First-principles data

* bare copper(111), reaction [C5HF6O2]* + Ru(tmm)(CO)3 → [C5HF6O2]Ru(tmm)(CO)2* + CO (Ru(tmm)(CO)3 = tricarbonyl(trimethylenemethane)ruthenium) at a full inhibitor layer of hexafluoroacetylacetone (enol) (bound by Hhfac → C5HO2F6* + ½ H2; 2.7 per nm²), 1.48 nm² supercell, gas pressure 10 Pa: transition-state theory on optB88-vdW//r2SCAN+rVV10 (remark: not checked against measurements; an unconfirmed saddle; the separated products may be too high; with estimated vibrations) log10(net TOF / s⁻¹) at 150 °C, without competing reactions -22.3, log10(net TOF / s⁻¹) at 250 °C, without competing reactions -18.3, log10(net TOF / s⁻¹) at 350 °C, without competing reactions -15.5
* bare ruthenium(0001), reaction C8H20NSi* → CH2* + C7H18NSi* at a full inhibitor layer of (tert-butyl)(dimethylamino)dimethylsilane (bound by SiMe2(tBu)(NMe2) → SiC8H20N* + ½ H2; 1.9 per nm²), slab cell with a surface area of 1.57 nm²: transition-state theory on r2SCAN+rVV10 (remark: this method missed its lab check on layers' densities and losses; faster ways of decomposing weren't searched; other bonds change too; the product can fall back, so it assumes a further step that takes 1 s; the products may lie far above their lowest places; with estimated vibrations) log10(net TOF / s⁻¹) at 150 °C, without competing reactions -2.6, log10(net TOF / s⁻¹) at 250 °C, without competing reactions -2.2, log10(net TOF / s⁻¹) at 350 °C, without competing reactions -1.9, log10(net TOF / s⁻¹) at 450 °C, without competing reactions -1.7
* clean TiN (100) facet, reaction ZrCp(NMe2)3 → Zr(C5H5)(NMe2)2* + NMe2* (ZrCp(NMe2)3 = (cyclopentadienyl)tris(dimethylamido)zirconium), 1.16 nm² supercell, gas pressure 10 Pa: transition-state theory on r2SCAN+rVV10 (remark: this method missed its lab check on sticking probabilities; a higher saddle may lie on the way; a structure isn't fully relaxed; crowded by its periodic images; the product can fall back, so it assumes a further step that takes 1 s) log10(net TOF / s⁻¹) at 150 °C, without competing reactions 3.0, log10(net TOF / s⁻¹) at 250 °C, without competing reactions 4.0, log10(net TOF / s⁻¹) at 350 °C, without competing reactions 3.8, log10(net TOF / s⁻¹) at 450 °C, without competing reactions 1.3
* a-HfO2 slab with 6.7 surface OH per nm², reaction O-H* + HfCl4 → O-HfCl3* + HCl at a full inhibitor layer of butyl(dimethylamino)dimethylsilane (bound by SiMe2(nBu)(NMe2) + H* → SiC6H15* + C2H7N; 2.5 per nm²), less one molecule per cell,, 1.19 nm² supercell, gas pressure 10 Pa: transition-state theory on HSE06-D3(BJ)//r2SCAN+rVV10 (remark: not checked against measurements; one patch of a glass that a learned potential made; with estimated vibrations) log10(net TOF / s⁻¹) at 150 °C, without competing reactions 0.4, log10(net TOF / s⁻¹) at 250 °C, without competing reactions 2.8, log10(net TOF / s⁻¹) at 350 °C, without competing reactions 3.9
* bare tungsten(110), reaction MoOF4 → MoF4* + O* at a full inhibitor layer of butanethiol (bound by BuSH → C4H9S* + ½ H2; 6.1 per nm²), 1.48 nm² supercell, gas pressure 10 Pa: transition-state theory on rev-vdW-DF2//r2SCAN+rVV10 (remark: not checked against measurements; from a constrained structure, not a true saddle; the adsorbed precursor is ionized, so this holds only at about one per cell; the inhibitors move aside, over an unknown barrier; the top may be a constrained point on the way into the layer; with estimated vibrations) log10(net TOF / s⁻¹) at 250 °C, without competing reactions -11.1, log10(net TOF / s⁻¹) at 400 °C, without competing reactions -8.6, log10(net TOF / s⁻¹) at 550 °C, without competing reactions -7.0
* a-Al2O3 slab with 7.2 surface OH per nm², reaction [C8H19O3P]* + Mo(CO)6 → [C8H19O3P]Mo(CO)5* + CO at a full inhibitor layer of octylphosphonic acid (bound by OctPO3H2 → OctPO3H2*; 4.5 per nm²), 1.11 nm² supercell, gas pressure 10 Pa: transition-state theory on HSE06-D3(BJ)//r2SCAN+rVV10 (remark: not checked against measurements; from a constrained structure, not a true saddle; one patch of a glass that a learned potential made; the final products' energy is unknown; the reference layer relaxed to a lower form; the slab has a lower form; with estimated vibrations) log10(net TOF / s⁻¹) at 150 °C, without competing reactions -61.9, log10(net TOF / s⁻¹) at 250 °C, without competing reactions -50.1, log10(net TOF / s⁻¹) at 350 °C, without competing reactions -42.1
* SiOCH model surface of methylated a-SiO2 (2.8 Si-CH3/nm², 1.4 OH/nm²), reaction Ru(tmm)(CO)3 → Ru(tmm)(CO)2* + CO (Ru(tmm)(CO)3 = tricarbonyl(trimethylenemethane)ruthenium) at a full inhibitor layer of (3-aminopropyl)triethoxysilane (bound by APTES + H* → SiC7H18NO2* + C2H6O; 0.7 per nm²), 1.45 nm² supercell, gas pressure 10 Pa: transition-state theory on ωB97M-V//r2SCAN+rVV10 (remark: not checked against measurements; one patch of a glass that a learned potential made; the slab may have a lower form; with estimated vibrations) log10(net TOF / s⁻¹) at 150 °C, without competing reactions -13.5, log10(net TOF / s⁻¹) at 250 °C, without competing reactions -11.1, log10(net TOF / s⁻¹) at 350 °C, without competing reactions -9.4
* a-Si3N4 slab terminated by NH2 (4.3 nm⁻²) and NH (4.3 nm⁻²), reaction N-H* + MoCl5 → N-MoCl4* + HCl at a full inhibitor layer of phenol (bound by phenol → C6H5O* + H*; 1.7 per nm²), 1.16 nm² supercell, gas pressure 10 Pa: transition-state theory on r2SCAN+rVV10 (remark: not checked against measurements; its edge-sharing tetrahedra may be unusually reactive; one patch of a glass that a learned potential made; the slab has a lower form; with estimated vibrations) log10(net TOF / s⁻¹) at 250 °C, without competing reactions 3.0, log10(net TOF / s⁻¹) at 400 °C, without competing reactions 2.0, log10(net TOF / s⁻¹) at 550 °C, without competing reactions 1.3
* amorphous MoO3 with 4.1 OH per nm² (a model of molybdenum's native oxide), reaction C4H12NOSi* + H* → C4H13NOSi at a full inhibitor layer of bis(dimethylamino)dimethylsilane (bound by SiMe2(NMe2)2 + H* → SiC4H12N* + C2H7N; 2.0 per nm²), 1.46 nm² cell: transition-state theory on r2SCAN+rVV10 (remark: this method missed its lab check on layers' densities and losses; one patch of a glass that a learned potential made) log10(net TOF / s⁻¹) at 150 °C, without competing reactions -5.4, log10(net TOF / s⁻¹) at 250 °C, without competing reactions -1.7, log10(net TOF / s⁻¹) at 350 °C, without competing reactions 0.7, log10(net TOF / s⁻¹) at 450 °C, without competing reactions 2.4
* bare molybdenum(110), reaction Mo(CO)6 → Mo(CO)5* + CO* at a full inhibitor layer of ethanethiol (bound by EtSH → C2H5S* + ½ H2; 5.9 per nm²), less one molecule per cell,, 1.54 nm² supercell, gas pressure 10 Pa: transition-state theory on optB88-vdW//r2SCAN+rVV10 (remark: not checked against measurements; from a constrained structure, not a true saddle; the inhibitors move aside, over an unknown barrier; the top may be a constrained point on the way into the layer; with estimated vibrations) log10(net TOF / s⁻¹) at 150 °C, without competing reactions -14.0, log10(net TOF / s⁻¹) at 250 °C, without competing reactions -11.9, log10(net TOF / s⁻¹) at 350 °C, without competing reactions -10.5